First-principles data

- SnSi3Ge4 (R3m), -3.6% biaxial strain in the (10-10) plane, other dimensions held: GFN1-xTB (tight binding) theoretical band gap 0.00 eV
- BaCuSF (P4/nmm), on the lattice of BaCuSeF: WC (remark: without LO-TO splitting) highest zone-center phonon 280 cm⁻¹
- Mn2ZrTiO6 (R3), +1.5% biaxial strain in the (0001) plane, other dimensions held: SevenNet-0 (machine-learned potential) energy relative to the unstrained cell 6.053 meV/atom, mean in-plane stress, positive in tension 5.201 GPa
- ordered Hf0.5Zr0.5N (P4/mmm), P4/mmm order with 67% unlike pairs: PW91 density of states within about 0.4 eV of the Fermi level 0.307 states/eV per atom
- Ti5Al2C3 MAX phase: DFT-PBEsol volume 12.9 Å³ per atom
- Ni5Ga3Ge2 (Cmcm): DFT-PBE formation energy -0.36 eV per atom
- TiSn3Se8 (R-3m): SevenNet-0 (machine-learned potential) bulk modulus 25 GPa
- ordered Sc0.5In0.5N (R-3m), -3% uniaxial strain along [0001]: DFT-PBEsol (remark: without LO-TO splitting) highest zone-center phonon 591 cm⁻¹
- NbMoN2 (P-6m2), at 10 GPa: DFT-PBEsol change in volume -2.636 %
- BiP (R3m): DFT-r2SCAN formation energy 0.09 eV per atom
- PrNi2As2 (P4/nmm): DFT-PBE volume 17.0 Å³ per atom
- ordered Mg0.6Zn0.4S (I4/mmm): DFT-PBEsol lattice constant a 3.620 Å, lattice constant c 25.59 Å, density 3.605 g/cm³, mean distance to the nearest neighbour 2.541 Å